Simulation summary

Compound	Space group	Method	Remark	Result	lab value
PbOs2O6	Cmmm	r2SCAN meta-GGA	-	largest atomic magnetic moment 0.85 μB; net magnetization 0.00 T; ferromagnetic stabilization energy relative to the lowest competing magnetic order -131 meV per magnetic atom	-
Cs5Cr2Nb3S10	P-6m2	r²SCAN+rVV10	the magnetic order is undecided	largest atomic magnetic moment 2.80 μB; net magnetization 0.16 T; modulus of the electron spin polarization P(E_F) 52 %; ferromagnetic stabilization energy relative to the lowest competing magnetic order 0.0 meV per magnetic atom	-
MnOsO4	I41md	r²SCAN+U	-	largest atomic magnetic moment 3.42 μB; net magnetization 0.00 T; modulus of the electron spin polarization P(E_F) 0.0 %; ferromagnetic stabilization energy relative to the lowest competing magnetic order -23.9 meV per magnetic atom	-
Co2Ni2Be3P	P-4m2	r2SCAN meta-GGA	-	largest atomic magnetic moment 1.04 μB; net magnetization 0.00 T; modulus of the electron spin polarization P(E_F) 0.0 %; ferromagnetic stabilization energy relative to the lowest competing magnetic order -9 meV per magnetic atom	-
VFe2BeB4	Pmmm	DFT (PBE)	-	largest atomic magnetic moment 1.02 μB; net magnetization 0.37 T; modulus of the electron spin polarization P(E_F) 7 %; ferromagnetic stabilization energy relative to the lowest competing magnetic order 0.0 meV per magnetic atom	-
La2Mn3O9	P-3m1	r2SCAN meta-GGA	-	largest atomic magnetic moment 2.38 μB; net magnetization 0.00 T; ferromagnetic stabilization energy relative to the lowest competing magnetic order -107 meV per magnetic atom	-
Cr2B3O8	I212121	r²SCAN+U	the magnetic order is undecided	largest atomic magnetic moment 1.96 μB; net magnetization 0.00 T	-
Mn2SbTe	Pnma	r2SCAN meta-GGA	-	largest atomic magnetic moment 4.13 μB; net magnetization 0.00 T; modulus of the electron spin polarization P(E_F) 0.0 %; ferromagnetic stabilization energy relative to the lowest competing magnetic order -10 meV per magnetic atom	-
Mn2Rh4GaSb	P4/mmm	r2SCAN meta-GGA	-	largest atomic magnetic moment 4.00 μB; net magnetization 1.01 T; modulus of the electron spin polarization P(E_F) 71 %; ferromagnetic stabilization energy relative to the lowest competing magnetic order 20 meV per magnetic atom	-
YTi2Ga4	I4/mmm	r2SCAN meta-GGA	-	largest atomic magnetic moment 0.76 μB; net magnetization 0.00 T; modulus of the electron spin polarization P(E_F) 0.0 %; ferromagnetic stabilization energy relative to the lowest competing magnetic order -13 meV per magnetic atom	-
BaPbFe2O5	Imma	r2SCAN meta-GGA	-	largest atomic magnetic moment 3.72 μB; net magnetization 0.00 T; ferromagnetic stabilization energy relative to the lowest competing magnetic order -315 meV per magnetic atom	-
MnF2	P-1	r²SCAN+U	-	largest atomic magnetic moment 4.30 μB; net magnetization 0.98 T; ferromagnetic stabilization energy relative to the lowest competing magnetic order -8.6 meV per magnetic atom	MnF2 (rutile, P42/mnm): ordered moment 5 μB (for Mn)
Cs2CoO3	Cmce	r²SCAN+U	-	largest atomic magnetic moment 2.84 μB; net magnetization 0.00 T; ferromagnetic stabilization energy relative to the lowest competing magnetic order -243 meV per magnetic atom	-
V5N4	I4/m	r2SCAN meta-GGA	-	largest atomic magnetic moment 0.94 μB; net magnetization 0.00 T; modulus of the electron spin polarization P(E_F) 0.0 %; ferromagnetic stabilization energy relative to the lowest competing magnetic order -23 meV per magnetic atom	-
LiV2Cl6	Pnnm	r2SCAN meta-GGA	-	largest atomic magnetic moment 2.13 μB; net magnetization 0.32 T; modulus of the electron spin polarization P(E_F) 100 %; ferromagnetic stabilization energy relative to the lowest competing magnetic order 14 meV per magnetic atom	-
Ag2MnTe2	Ibam	r²SCAN+rVV10	-	largest atomic magnetic moment 3.98 μB; net magnetization 0.00 T; modulus of the electron spin polarization P(E_F) 0.0 %; ferromagnetic stabilization energy relative to the lowest competing magnetic order -266 meV per magnetic atom	-
PaAl2	P63/mmc	r2SCAN meta-GGA	the magnetic order is undecided	largest atomic magnetic moment 0.53 μB; net magnetization 0.15 T; modulus of the electron spin polarization P(E_F) 20 %; ferromagnetic stabilization energy relative to the lowest competing magnetic order 2 meV per magnetic atom	-
Ba2MnCl6	Fm-3m	DFT (PBE)	-	largest atomic magnetic moment 4.27 μB; net magnetization 0.00 T; ferromagnetic stabilization energy relative to the lowest competing magnetic order -6 meV per magnetic atom	-
Sr2Mn2NiSb4	P4mm	r2SCAN meta-GGA	-	largest atomic magnetic moment 4.12 μB; net magnetization 0.00 T; modulus of the electron spin polarization P(E_F) 0.0 %; ferromagnetic stabilization energy relative to the lowest competing magnetic order -233.9 meV per magnetic atom	-
Sc2TiCrC4	Immm	r2SCAN meta-GGA	-	largest atomic magnetic moment 1.68 μB; net magnetization 0.00 T; modulus of the electron spin polarization P(E_F) 0.0 %; ferromagnetic stabilization energy relative to the lowest competing magnetic order -43 meV per magnetic atom	-
Na2RuOsO6	P21/c	r2SCAN meta-GGA	-	largest atomic magnetic moment 1.28 μB; net magnetization 0.00 T; modulus of the electron spin polarization P(E_F) 0.0 %; ferromagnetic stabilization energy relative to the lowest competing magnetic order -128 meV per magnetic atom	-
CsLaMn4N4	P4/mmm	r2SCAN meta-GGA	-	largest atomic magnetic moment 3.08 μB; net magnetization 0.00 T; modulus of the electron spin polarization P(E_F) 0.0 %; ferromagnetic stabilization energy relative to the lowest competing magnetic order -488 meV per magnetic atom	-
LaFeSi	P4/nmm	r2SCAN meta-GGA	-	largest atomic magnetic moment 2.42 μB; net magnetization 0.00 T; modulus of the electron spin polarization P(E_F) 0.0 %; ferromagnetic stabilization energy relative to the lowest competing magnetic order -152 meV per magnetic atom	-
Mg6ZnMnO8	P4/mmm	r²SCAN+U	-	largest atomic magnetic moment 4.14 μB; net magnetization 0.00 T; ferromagnetic stabilization energy relative to the lowest competing magnetic order -55 meV per magnetic atom	-
Pb2TaMoO6	C2/m	r²SCAN+U	-	largest atomic magnetic moment 1.71 μB; net magnetization 0.00 T; ferromagnetic stabilization energy relative to the lowest competing magnetic order -28.8 meV per magnetic atom	-
GdYF6	P-3	r2SCAN meta-GGA	the magnetic order is undecided	largest atomic magnetic moment 6.88 μB; net magnetization 0.74 T; ferromagnetic stabilization energy relative to the lowest competing magnetic order 0.0 meV per magnetic atom	-
Sr2AgFeO6	I4/m	r²SCAN+U	-	largest atomic magnetic moment 3.14 μB; net magnetization 0.00 T; modulus of the electron spin polarization P(E_F) 0.0 %; ferromagnetic stabilization energy relative to the lowest competing magnetic order -36 meV per magnetic atom	-
CuNiCl4	I-4	r2SCAN meta-GGA	-	largest atomic magnetic moment 1.66 μB; net magnetization 0.24 T; ferromagnetic stabilization energy relative to the lowest competing magnetic order 19.6 meV per magnetic atom	-
NbVF6	Fm-3m	r2SCAN meta-GGA	-	largest atomic magnetic moment 2.10 μB; net magnetization 0.00 T	-
Ce3Al4Si6	P-3m1	r2SCAN meta-GGA	the magnetic order is undecided	largest atomic magnetic moment 0.99 μB; net magnetization 0.13 T; modulus of the electron spin polarization P(E_F) 21 %	-
Pr2NiGaO6	P-1	r2SCAN meta-GGA	4f moments left out	largest atomic magnetic moment 1.36 μB; net magnetization 0.00 T; ferromagnetic stabilization energy relative to the lowest competing magnetic order -20.8 meV per magnetic atom	-
Sc4Ag2ZnSn2	P-3m1	r2SCAN meta-GGA	-	largest atomic magnetic moment 0.34 μB; net magnetization 0.14 T; modulus of the electron spin polarization P(E_F) 21 %; ferromagnetic stabilization energy relative to the lowest competing magnetic order 14 meV per magnetic atom	-